{"formula": "Zr4Ga2Al9Si (zirconium gallium aluminum silicide)", "sg": "No. 47", "xc": "r2SCAN", "main component Vzz of the EFG tensor at Ga [×10²¹ V/m²]": 10.5, "electric field gradient asymmetry η at the gallium nucleus": 0.20, "Ga quadrupolar coupling constant CQ (absolute value) [MHz]": 43.5, "highest Ga NQR frequency [MHz]": 21.9, "main component Vzz of the EFG tensor at Si [×10²¹ V/m²]": 3.82, "electric field gradient asymmetry η at the silicon nucleus": 0.00}
{"formula": "Sr-Rh-Zn-Sn compound Sr2Rh3ZnSn4", "sg": "No. 115", "xc": "r2SCAN", "width of the hyperbolic region [eV]": 0.00, "average interband ε₂ between 800 and 2500 nm": 32}
{"formula": "La2Ir2Te (lanthanum iridium telluride)", "sg": "No. 194", "xc": "r2SCAN+rVV10", "La 5d orbital occupancy per atom": 2.0, "EF-referenced center of mass of the occupied La 5d partial DOS [eV]": -2.90, "La 4f orbital occupancy per atom": 0.2, "EF-referenced center of mass of the occupied La 4f partial DOS [eV]": -1.98, "Ir 5d orbital occupancy per atom": 8.0, "EF-referenced center of mass of the occupied Ir 5d partial DOS [eV]": -2.78}
{"formula": "Pd-Cu-In compound Pd3Cu2In2", "sg": "No. 12", "xc": "r2SCAN", "shortest Cu–Cu bond length [Å]": 2.43, "shortest Cu–In distance [Å]": 2.65, "shortest Pd–Cu distance [Å]": 2.69}
{"formula": "NaCuF3 (sodium copper fluoride)", "sg": "No. 14", "xc": "r2SCAN shifted to the HSE06 gap", "refractive index at 589 nm in a direction 21° from the a axis": 1.53, "refractive index nb at 589 nm": 1.54, "principal index of refraction at λ = 589 nm with vibration direction 11° from c": 1.58}
{"formula": "Ba3Sc2H2O5", "sg": "No. 139", "xc": "r2SCAN", "average Ba Bader charge [e]": 1.50, "average Sc Bader charge [e]": 2.03, "average O Bader charge [e]": -1.42, "average H Bader charge [e]": -0.74}
{"formula": "AcAsO", "sg": "Cmcm", "xc": "r2SCAN", "orbital-resolved DOS at EF for Ac 6d (eV⁻¹ per Ac atom)": 0.058, "orbital-resolved DOS at EF for Ac 5f (eV⁻¹ per Ac atom)": 0.039, "orbital-resolved DOS at EF for As 4s (eV⁻¹ per As atom)": 0.020, "orbital-resolved DOS at EF for As 4p (eV⁻¹ per As atom)": 0.36, "orbital-resolved DOS at EF for O 2p (eV⁻¹ per O atom)": 0.023}
{"formula": "C16H14F6N4O6S2Te2", "sg": "No. 2", "xc": "HSE06", "calculated band gap [eV]": 2.00}
{"formula": "La-Ru-In compound La2Ru2In", "sg": "No. 15", "xc": "r2SCAN", "real part of the dielectric constant at a wavelength of 633 nm": 4.3, "imaginary permittivity ε″ at 633 nm": 26}
{"formula": "Ta-Cr-Pt compound TaCrPt6", "sg": "No. 123", "xc": "r2SCAN", "C_abs/V of a small sphere in water (400–700 nm) [μm²/μm³]": 8.7, "C_abs/V of a small sphere in water (700–1350 nm) [μm²/μm³]": 3.0}
{"formula": "La-Co-Ag compound La5Co2Ag2", "sg": "No. 64", "xc": "r2SCAN", "Ag 4d orbital occupancy per atom": 9.7, "EF-referenced center of mass of the occupied Ag 4d partial DOS [eV]": -5.13}
{"formula": "Mn-Fe compound MnFe3", "sg": "No. 194", "xc": "r2SCAN", "modulus of rigidity [GPa]": 51.7, "tensile modulus [GPa]": 138, "ν": 0.34, "density [g/cm3]": 7.72, "B [GPa]": 141, "universal anisotropy": 1.0}
{"formula": "Ba5Bi3O11 (barium bismuth oxide)", "sg": "No. 38", "xc": "HSE06", "largest sphere-integrated O moment magnitude [Bohr magnetons]": 0.20}
{"formula": "Cs5Br2Cl3", "sg": "No. 12", "xc": "HSE06", "calculated minimum direct band gap [eV]": 5.73, "calculated band gap with SOC [eV]": 5.61, "calculated minimum direct band gap with spin-orbit coupling [eV]": 5.61}
{"formula": "CaSnGe (calcium tin germanide)", "sg": "No. 156", "xc": "r2SCAN", "threshold photon energy ħω_ib for interband absorption [eV]": 0.53, "solar absorptance of an opaque sample [%]": 54, "luminous transmittance T_lum for a 10 nm thin film [%]": 18, "width of the hyperbolic region [eV]": 0.00, "average interband ε₂ between 800 and 2500 nm": 6.8}
{"formula": "HfSnF6 (hafnium tin fluoride)", "sg": "No. 12", "xc": "HSE06", "calculated minimum direct band gap [eV]": 5.79, "calculated band gap with SOC [eV]": 5.67, "calculated minimum direct band gap with spin-orbit coupling [eV]": 5.68}
{"formula": "Ca5Nb4O15 (calcium niobium oxide)", "sg": "No. 164", "xc": "r2SCAN", "B [GPa]": 134}
{"formula": "Y2Ni2B2CN", "sg": "P4mm", "xc": "r2SCAN", "unscreened Drude ħω_p [eV]": 4.01, "minimum Drude plasma frequency over polarization directions [eV]": 3.85, "lowest bulk plasmon energy [eV]": 9.75, "solar absorptance of an opaque sample [%]": 50, "luminous transmittance T_lum for a 10 nm thin film [%]": 35, "width of the hyperbolic region [eV]": 0.00}
{"formula": "BaSrMgSb2 (barium strontium magnesium antimonide)", "sg": "No. 36", "xc": "r2SCAN+rVV10", "conduction-band density-of-states effective mass [m_0]": 0.41, "Nc at 300 K [cm⁻³]": 6.6e+18, "ΔE to next CB [eV]": 1.16, "hole effective mass [m_0]": 0.46, "hole DOS effective mass [m_0]": 0.60, "NV (300 K) [cm⁻³]": 1.2e+19}
{"formula": "ZrTi3As4 (zirconium titanium arsenide)", "sg": "No. 156", "xc": "r2SCAN", "modulus of rigidity [GPa]": 76.6, "tensile modulus [GPa]": 191, "ν": 0.25, "density [g/cm3]": 6.14, "B [GPa]": 126, "universal anisotropy": 0.67}
{"formula": "Cr4O3F9", "sg": "No. 1", "xc": "r2SCAN+U", "bandgap pressure coefficient αP [meV/GPa]": -21.2, "calculated slope of Eg versus the natural logarithm of volume [eV]": 0.97, "calculated volume deformation potential of the minimum direct band gap [eV]": 0.66, "slope of ln(magnetic moment) vs. ln(volume)": 0.00, "B [GPa]": 45.6}
{"formula": "W2As3 (tungsten arsenide)", "sg": "No. 11", "xc": "r2SCAN", "free-carrier plasma frequency [eV]": 2.31, "√⟨v_F²⟩ [×10⁵ m/s]": 3.18, "product of electrical resistivity ρ and carrier mean free path λ [×10⁻¹⁶ Ω m²]": 32.1, "smallest principal plasma frequency [eV]": 1.62, "maximum Drude plasma frequency [eV]": 2.98, "ρλ product along the best axis [×10⁻¹⁶ Ω m²]": 20.0}
{"formula": "PaIBr3", "sg": "No. 12", "xc": "r2SCAN+rVV10", "main component Vzz of the EFG tensor at I [×10²¹ V/m²]": -21.8, "electric field gradient asymmetry η at the iodine nucleus": 0.20, "I quadrupolar coupling constant CQ (absolute value) [MHz]": 363, "highest I NQR frequency [MHz]": 108}
{"formula": "CuZn2Cl6 (copper zinc chloride)", "sg": "No. 15", "xc": "r2SCAN+U+rVV10", "average volume of copper atoms by Bader partitioning [Å³]": 12.3, "average volume of zinc atoms by Bader partitioning [Å³]": 12.3, "average volume of chlorine atoms by Bader partitioning [Å³]": 29.0}